| Formula | Space group | System | Method | Atomic volume [Å^3/atom] |
|---|---|---|---|---|
| WRuIrCo | Pmmm | -0.75% uniaxial strain along [100] | DFT-PBEsol | 13.2 |
| Mg4ZrSnO8 | P2/m | +4.5% biaxial strain in the (001) plane | rigid-ion Morse (force field) | 12.0 |
| NaBiHf2O6 | P4mm | - | DFT-PBEsol | 13.8 |
| Zn₃VN₃ | P6₃/mmc | - | DFT-PBEsol | 11.8 |